Calculated properties

When Ba2PdPtO6 (P-3m1, No. 164) is calculated with r²SCAN shifted to the HSE06 gap, the lowest photon energy with direct absorption coefficient α_dir ≥ 1 μm⁻¹ is 3.11 eV, the computed blueshift of the absorption onset from the bandgap is 0.25 eV, the lowest photon energy with direct absorption coefficient α_dir ≥ 10 μm⁻¹ is 3.20 eV, the direct absorption coefficient at 589 nm is 0.00 per μm and the photovoltaic efficiency limit of a 0.5 μm film from direct optical transitions is 3.1 %. When C18H28N2O9 (C2, No. 5) is calculated with r²SCAN+rVV10 shifted to the HSE06 gap, the lowest photon energy with direct absorption coefficient α_dir ≥ 1 μm⁻¹ is 5.45 eV, the computed blueshift of the absorption onset from the bandgap is 0.09 eV, the lowest photon energy with direct absorption coefficient α_dir ≥ 10 μm⁻¹ is 5.68 eV, the direct absorption coefficient at 589 nm is 0.00 per μm and the photovoltaic efficiency limit of a 0.5 μm film from direct optical transitions is 0.0 %. We ran r²SCAN+rVV10 shifted to the HSE06 gap on barium tellurite (BaTeO3) (P21/c, No. 14) and found that its lowest photon energy with direct absorption coefficient α_dir ≥ 1 μm⁻¹ is 5.12 eV, its computed blueshift of the absorption onset from the bandgap is 0.04 eV, its lowest photon energy with direct absorption coefficient α_dir ≥ 10 μm⁻¹ is 5.18 eV, its direct absorption coefficient at 589 nm is 0.00 per μm and its photovoltaic efficiency limit of a 0.5 μm film from direct optical transitions is 0.0 %. When Tl2PbMo2O8 (R-3m, No. 166) is calculated with r²SCAN shifted to the HSE06 gap+SOC, the lowest photon energy with direct absorption coefficient α_dir ≥ 1 μm⁻¹ is 3.95 eV, the computed blueshift of the absorption onset from the bandgap is 0.02 eV, the lowest photon energy with direct absorption coefficient α_dir ≥ 10 μm⁻¹ is 4.37 eV, the direct absorption coefficient at 589 nm is 0.00 per μm and the photovoltaic efficiency limit of a 0.5 μm film from direct optical transitions is 0.0 %. When Na3NpO4(OH)2 (Fdd2) is calculated with r²SCAN shifted to the HSE06 gap, the lowest photon energy with direct absorption coefficient α_dir ≥ 1 μm⁻¹ is 4.40 eV, the computed blueshift of the absorption onset from the bandgap is 0.82 eV, the lowest photon energy with direct absorption coefficient α_dir ≥ 10 μm⁻¹ is 4.72 eV, the direct absorption coefficient at 589 nm is 0.00 per μm and the photovoltaic efficiency limit of a 0.5 μm film from direct optical transitions is 0.4 %. When Rb2UBr2Cl4 (C2/m, No. 12) is calculated with r²SCAN+U shifted to the HSE06 gap, the lowest photon energy with direct absorption coefficient α_dir ≥ 1 μm⁻¹ is 4.46 eV, the computed blueshift of the absorption onset from the bandgap is 1.29 eV, the lowest photon energy with direct absorption coefficient α_dir ≥ 10 μm⁻¹ is 5.42 eV, the direct absorption coefficient at 589 nm is 0.00 per μm and the photovoltaic efficiency limit of a 0.5 μm film from direct optical transitions is 0.5 %. We ran r²SCAN+U shifted to the HSE06 gap on LiRaFeF6 (P312, No. 149) and found that its lowest photon energy with direct absorption coefficient α_dir ≥ 1 μm⁻¹ is 5.44 eV, its computed blueshift of the absorption onset from the bandgap is 0.08 eV, its lowest photon energy with direct absorption coefficient α_dir ≥ 10 μm⁻¹ is 6.49 eV, its direct absorption coefficient at 589 nm is 0.00 per μm and its photovoltaic efficiency limit of a 0.5 μm film from direct optical transitions is 0.0 %. When Sr2MnS3 (Pnma, No. 62) is calculated with r²SCAN shifted to the HSE06 gap, the lowest photon energy with direct absorption coefficient α_dir ≥ 1 μm⁻¹ is 3.40 eV, the computed blueshift of the absorption onset from the bandgap is 0.36 eV, the lowest photon energy with direct absorption coefficient α_dir ≥ 10 μm⁻¹ is 3.81 eV, the direct absorption coefficient at 589 nm is 0.00 per μm and the photovoltaic efficiency limit of a 0.5 μm film from direct optical transitions is 1.6 %. When sodium hexafluoroscandate (Na3ScF6) (P21/c, No. 14) is calculated with r²SCAN shifted to the HSE06 gap, the lowest photon energy with direct absorption coefficient α_dir ≥ 1 μm⁻¹ is 9.33 eV, the computed blueshift of the absorption onset from the bandgap is 0.00 eV, the lowest photon energy with direct absorption coefficient α_dir ≥ 10 μm⁻¹ is 9.38 eV, the direct absorption coefficient at 589 nm is 0.00 per μm and the photovoltaic efficiency limit of a 0.5 μm film from direct optical transitions is 0.0 %. We ran r²SCAN shifted to the HSE06 gap+SOC on PbYGaCl6 (P42nm, No. 102) and found that its lowest photon energy with direct absorption coefficient α_dir ≥ 1 μm⁻¹ is 3.45 eV, its computed blueshift of the absorption onset from the bandgap is 0.08 eV, its lowest photon energy with direct absorption coefficient α_dir ≥ 10 μm⁻¹ is 4.47 eV, its direct absorption coefficient at 589 nm is 0.00 per μm and its photovoltaic efficiency limit of a 0.5 μm film from direct optical transitions is 1.4 %. We ran r²SCAN shifted to the HSE06 gap on Ba2(PO4)I (P21/c, No. 14) and found that its lowest photon energy with direct absorption coefficient α_dir ≥ 1 μm⁻¹ is 5.53 eV, its computed blueshift of the absorption onset from the bandgap is 0.06 eV, its lowest photon energy with direct absorption coefficient α_dir ≥ 10 μm⁻¹ is 5.99 eV, its direct absorption coefficient at 589 nm is 0.00 per μm and its photovoltaic efficiency limit of a 0.5 μm film from direct optical transitions is 0.0 %. We ran r²SCAN shifted to the HSE06 gap+SOC on BiAlO3 (R-3c, No. 167) and found that its lowest photon energy with direct absorption coefficient α_dir ≥ 1 μm⁻¹ is 3.15 eV, its computed blueshift of the absorption onset from the bandgap is 0.10 eV, its lowest photon energy with direct absorption coefficient α_dir ≥ 10 μm⁻¹ is 3.22 eV, its direct absorption coefficient at 589 nm is 0.00 per μm and its photovoltaic efficiency limit of a 0.5 μm film from direct optical transitions is 3.0 %. When KV2O4(SeO3) (Pnma, No. 62) is calculated with r²SCAN+U shifted to the HSE06 gap, the lowest photon energy with direct absorption coefficient α_dir ≥ 1 μm⁻¹ is 3.45 eV, the computed blueshift of the absorption onset from the bandgap is 0.02 eV, the lowest photon energy with direct absorption coefficient α_dir ≥ 10 μm⁻¹ is 3.64 eV, the direct absorption coefficient at 589 nm is 0.00 per μm and the photovoltaic efficiency limit of a 0.5 μm film from direct optical transitions is 1.5 %. When La2O2(O2) (Amm2) is calculated with r²SCAN shifted to the HSE06 gap, the lowest photon energy with direct absorption coefficient α_dir ≥ 1 μm⁻¹ is 4.82 eV, the computed blueshift of the absorption onset from the bandgap is 0.67 eV, the lowest photon energy with direct absorption coefficient α_dir ≥ 10 μm⁻¹ is 6.03 eV, the direct absorption coefficient at 589 nm is 0.00 per μm and the photovoltaic efficiency limit of a 0.5 μm film from direct optical transitions is 0.0 %. We ran r²SCAN+U shifted to the HSE06 gap on LiMgVF6 (P42nm) and found that its lowest photon energy with direct absorption coefficient α_dir ≥ 1 μm⁻¹ is 6.25 eV, its computed blueshift of the absorption onset from the bandgap is 2.56 eV, its lowest photon energy with direct absorption coefficient α_dir ≥ 10 μm⁻¹ is 7.28 eV, its direct absorption coefficient at 589 nm is 0.00 per μm and its photovoltaic efficiency limit of a 0.5 μm film from direct optical transitions is 0.1 %. We ran r²SCAN+rVV10 shifted to the HSE06 gap on C20H12N2O4Pb (P-1, No. 2) and found that its lowest photon energy with direct absorption coefficient α_dir ≥ 1 μm⁻¹ is 3.94 eV, its computed blueshift of the absorption onset from the bandgap is 0.52 eV, its lowest photon energy with direct absorption coefficient α_dir ≥ 10 μm⁻¹ is 4.11 eV, its direct absorption coefficient at 589 nm is 0.00 per μm and its photovoltaic efficiency limit of a 0.5 μm film from direct optical transitions is 0.4 %. When serrabrancaite (MnPO4·H2O) is calculated with r²SCAN+U shifted to the HSE06 gap, the lowest photon energy with direct absorption coefficient α_dir ≥ 1 μm⁻¹ is 3.93 eV, the computed blueshift of the absorption onset from the bandgap is 0.10 eV, the lowest photon energy with direct absorption coefficient α_dir ≥ 10 μm⁻¹ is 4.61 eV, the direct absorption coefficient at 589 nm is 0.00 per μm and the photovoltaic efficiency limit of a 0.5 μm film from direct optical transitions is 0.1 %. When KLaCdCl6 (P-31c, No. 163) is calculated with r²SCAN+rVV10 shifted to the HSE06 gap, the lowest photon energy with direct absorption coefficient α_dir ≥ 1 μm⁻¹ is 5.84 eV, the computed blueshift of the absorption onset from the bandgap is 0.04 eV, the lowest photon energy with direct absorption coefficient α_dir ≥ 10 μm⁻¹ is 6.08 eV, the direct absorption coefficient at 589 nm is 0.00 per μm and the photovoltaic efficiency limit of a 0.5 μm film from direct optical transitions is 0.0 %. We ran r²SCAN shifted to the HSE06 gap on Rb3PuF7 (Cm) and found that its lowest photon energy with direct absorption coefficient α_dir ≥ 1 μm⁻¹ is 4.19 eV, its computed blueshift of the absorption onset from the bandgap is 0.02 eV, its lowest photon energy with direct absorption coefficient α_dir ≥ 10 μm⁻¹ is 6.39 eV, its direct absorption coefficient at 589 nm is 0.00 per μm and its photovoltaic efficiency limit of a 0.5 μm film from direct optical transitions is 0.0 %. We ran r²SCAN+rVV10 shifted to the HSE06 gap on C8H13Br2NO4 (P21, No. 4) and found that its lowest photon energy with direct absorption coefficient α_dir ≥ 1 μm⁻¹ is 4.75 eV, its computed blueshift of the absorption onset from the bandgap is 0.17 eV, its lowest photon energy with direct absorption coefficient α_dir ≥ 10 μm⁻¹ is 6.05 eV, its direct absorption coefficient at 589 nm is 0.00 per μm and its photovoltaic efficiency limit of a 0.5 μm film from direct optical transitions is 0.0 %. When Cs3Na3CdBr8 (R-3m, No. 166) is calculated with r²SCAN+rVV10 shifted to the HSE06 gap, the lowest photon energy with direct absorption coefficient α_dir ≥ 1 μm⁻¹ is 4.57 eV, the computed blueshift of the absorption onset from the bandgap is 0.09 eV, the lowest photon energy with direct absorption coefficient α_dir ≥ 10 μm⁻¹ is 5.40 eV, the direct absorption coefficient at 589 nm is 0.00 per μm and the photovoltaic efficiency limit of a 0.5 μm film from direct optical transitions is 0.0 %. We ran r²SCAN shifted to the HSE06 gap on BaCaZnF6 (Imma, No. 74) and found that its lowest photon energy with direct absorption coefficient α_dir ≥ 1 μm⁻¹ is 8.54 eV, its computed blueshift of the absorption onset from the bandgap is 1.40 eV, its lowest photon energy with direct absorption coefficient α_dir ≥ 10 μm⁻¹ is 9.24 eV, its direct absorption coefficient at 589 nm is 0.00 per μm and its photovoltaic efficiency limit of a 0.5 μm film from direct optical transitions is 0.0 %. We ran r²SCAN+rVV10 shifted to the HSE06 gap on sulfuric acid monohydrate ((H3O)HSO4) (P212121, No. 19) and found that its lowest photon energy with direct absorption coefficient α_dir ≥ 1 μm⁻¹ is 8.97 eV, its computed blueshift of the absorption onset from the bandgap is 0.99 eV, its lowest photon energy with direct absorption coefficient α_dir ≥ 10 μm⁻¹ is 9.87 eV, its direct absorption coefficient at 589 nm is 0.00 per μm and its photovoltaic efficiency limit of a 0.5 μm film from direct optical transitions is 0.0 %. When KCaTaS4 (P21/m) is calculated with r²SCAN+rVV10 shifted to the HSE06 gap, the lowest photon energy with direct absorption coefficient α_dir ≥ 1 μm⁻¹ is 3.66 eV, the computed blueshift of the absorption onset from the bandgap is 0.34 eV, the lowest photon energy with direct absorption coefficient α_dir ≥ 10 μm⁻¹ is 3.79 eV, the direct absorption coefficient at 589 nm is 0.00 per μm and the photovoltaic efficiency limit of a 0.5 μm film from direct optical transitions is 0.9 %.